DFT results

At the r2SCAN+U+rVV10 level, CoWO3(SeO4) (Cmc21) shows a magnetic moment of 0.00 μB per atom.
According to r²SCAN, Sr5CoP4 (Cmc2_1, No. 36) has a density of 3.53 g/cm³, an energy above competing phases of 74 meV/atom, a cohesive energy of 3.81 eV/atom and a states at Fermi level of 0.10 per eV per atom.
At the r2SCAN+U level, orthorhombic perovskite CaVO3 shows a bulk modulus of 185 GPa.
According to r2SCAN+rVV10, MnTi2Te4 (P-3m1, No. 164) (remark: the magnetic order is undecided) has a largest atomic moment of 4.23 μB, a magnetisation of 0.20 T, a size of the spin polarisation at Fermi level of 98 % and a lead of parallel spins over the best other order of -31.3 meV per magnetic atom.
At the r2SCAN+rVV10 level, Y2ZrN2S2 (Cmce, No. 64) shows a magnetic moment of 0.00 μB per atom.
At the r²SCAN level, Cs2PtAs2 (Cmcm) shows a volume of 34.5 Å³ per atom.
At the r²SCAN level, Sr3Fe2O5F2 (I4/mmm) shows a formation energy of -2.83 eV per atom.
At the r2SCAN+rVV10 level, Mn7As3 (P4) shows a magnetic moment of 0.16 μB per atom.
At the r²SCAN level, InGa5N4 (P3m1) shows a volume of 13.5 Å³ per atom.
As measured, SiO2 (phase not stated) has a density of 2.6 g/cm³ (not fused silica) and a cohesive energy of 6.41 eV per atom. According to r2SCAN+rVV10, SiO2 (I-42d) has a density of 2.31 g/cm³ and a cohesive energy of 6.54 eV/atom.
At the r²SCAN level, Mn4B3N (P-6m2) shows a volume of 8.3 Å³ per atom.
According to r2SCAN+rVV10, Ti2Ni4P3 (P2_1/m, No. 11) has a volume of 11.9 Å³ per atom.
Experiment gives Ge2Sb2Te5 (trigonal, P-3m1) a density of 6.441 g/cm³ (X-ray density). At the r2SCAN+D4 level, Ge2Sb2Te5 (P3m1) shows a density of 6.19 g/cm³ and an energy above competing phases of 22 meV/atom.
According to r²SCAN, a (001)-oriented Zr4PtGa3 surface (Amm2, No. 38) has a surface energy of 1.53 J/m².
At the r²SCAN level, the (110) surface of Mn6MoReN8 (F-43m) shows a surface energy of 1.46 J/m².
According to r2SCAN+rVV10, Nb2SeS2 (C2, No. 5) has a magnetic moment of 0.00 μB per atom.